Calculations on Ti₅WC₃ (P3m1) with HSE06 hybrid DFT (remark: doubtful) yield a density of states within about 0.2 eV of the Fermi energy of 0.477 states/eV per atom.